Sr2Pd5AuGa2 (P4mm)
functional: r2SCAN
remark: doubtful: the cell and its end members may not have kept one structure
E_mix (ref. SrAu3Ga and SrPd3Ga, both P4/nmm): -17.12 meV atom⁻¹